DFT results

Zr2Ni2Ag in P4/mbm, no. 127 by r²SCAN → bulk modulus 142 GPa
Y2Sc4O9 in P-3c1, no. 165 by r²SCAN → theoretical least direct gap 4.81 eV
LaIr3Ga2(11-21) in P6/mmm, no. 191 by r²SCAN → surface energy 1.62 J/m2
zirconium monoboride in R-3m, no. 166 by r²SCAN → volume 13.9 Å³/atom
gadolinium hydride oxide in Pnma, no. 62 by r²SCAN → net moment 0.00 μB/atom
InCrO3 in R3c, no. 161 by r²SCAN → shear modulus 94 GPa, Young's modulus 242 GPa
AgHg2GaS4 in I-42m, no. 121 by NEVPT2 → energy of Co²⁺'s ⁴T1(F) band 0.797 eV, energy of Co²⁺'s ⁴T1(P) band 2.33 eV
Mg3Rh3Ga in I4mm by LDA → net moment 0.00 μB/atom
ScSbTe3 in Pnma by derived from HSE06, and from the study of doping limits (r2SCAN+rVV10, against HSE06's band edges) → span between the two doping limits 1.12 eV
Ag2C3Se3 in P-1, (111) surface by r²SCAN → surface energy 0.13 J/m2
α-potassium holmium tungstate by HSE06 → density 7.38 g/cm³, energy above competing phases -12 meV/atom
Sr24Hf5WO36 in P-3, no. 147 by r2SCAN0 → theoretical band gap 2.83 eV